First-principles data

a mean-field microkinetic model on optB88-vdW//rev-vdW-DF2 (worse than guessing on published processes) predicts that thermal ALD of Ir on Ir(111) from IrH(PF3)4, then (CH3)2NNH2 (doses: 10 Pa for 2 s then 100 Pa for 10 s, with 5 s purges) (remark: this model missed its lab check; self-limited growth) has a net Ir GPC at 300 °C of 0.63 atoms/nm².
ωB97X-D3(BJ) predicts that gaseous ZrCl4(PH3) (name: tetrachloro(phosphine)zirconium) has a zero-point vibrational energy of 0.887 eV.
HSE06 gives Ag$_{\mathrm{i}}$ in InGaZnO$_{4}$ (indium gallium zinc oxide) [P2/m] (no cation disorder, lowest-energy geometry found on the diffusion pathway) (remark: a rival form or path lies close; not checked against measurements) a relaxation volume of the defect with charge +1, electron chemical potential at the VBM of 23.2 Å^3 and a relaxation volume for q = +1, E$_{F}$ at the CBM of 26.9 Å^3.
one-shot HSE06 on r2SCAN+rVV10 orbitals and geometries predicts that a substrate-free ZrO$_{2}$ film with a thickness of 8 cation layers, cut parallel to the (101) plane of the polar Pca21 crystal (P ∥ c, F⁻(ads) on the P+ face and substitutional F_O on the P− face, 2 of each per 37 Å² cell) (remark: not checked against measurements; the k-mesh can miss a band edge) has an electron affinity χ of the positively poled surface, referenced to the bulk conduction band minimum of 2.81 eV and an electron affinity from the bulk CBM at the negative polar surface of 1.04 eV.